DFT results

La2Y3ScSe9 (P3m1, no. 156) by HSE06 -> formation energy -2.01 eV atom⁻¹
Cr2Co (Fd-3m, no. 227) by RPA@r2SCAN -> formation energy 0.38 eV atom⁻¹
NiBi2O6 (Pnnm, no. 58) by AM05 (remark: doubtful: it includes the strain energy of another functional's geometry) -> formation energy -0.85 eV atom⁻¹
EuAgGa3 (I4mm) by SCAN+rVV10 (remark: not the ground state) -> formation energy -0.49 eV atom⁻¹
H8Mn3P2O12 (P21/c) by r2SCAN (remark: not the ground state) -> formation energy -1.72 eV atom⁻¹
SnSi5 (Fmm2, no. 42) by r2SCAN -> formation energy 0.19 eV atom⁻¹
ZrPt4Se8Te2 (P3m1, no. 156) by HSE06+D3(BJ) (remark: doubtful: it includes the strain energy of another functional's geometry) -> formation energy -0.55 eV atom⁻¹
Mo2ZrSe5Te (P3m1, no. 156) by LDA (remark: doubtful: it includes the strain energy of another functional's geometry) -> formation energy -0.66 eV atom⁻¹